Within DD-RSH-CAM, RbTaO3 (R-3) (on the lattice of KTaO3) is found to have a computed electronic band gap of 7.97 eV. NaAgF6 (R-3m, No. 166) (under 1.5 GPa) was studied in HSE06 (remark: doubtful: two programs disagree under PBEsol), where its computed electronic band gap equals 3.42 eV. ordered Cs0.25K0.25Rb0.5NaTe (I4mm, No. 107) was studied in ωB97X, where its computed electronic band gap equals 6.77 eV. Pb4GeTe5 (Immm, No. 71) (with the lattice vectors of Pb4SnTe5) was studied in HSE06, where its computed electronic band gap equals 1.02 eV. LuSeF (Cmcm, No. 63) was studied in PBEsol, where its computed electronic band gap equals 2.39 eV. Within HSE06, LuInNb2O8 (Cm) is found to have a computed electronic band gap of 4.93 eV. Li6PO5F (F-43m, No. 216) was studied in r²SCAN, where its computed electronic band gap equals 6.12 eV. rutile SnO2 (P42/mnm) was studied in EV93, where its computed electronic band gap equals 1.51 eV. Experiment gives it a band gap of 3.6 eV (tetragonal).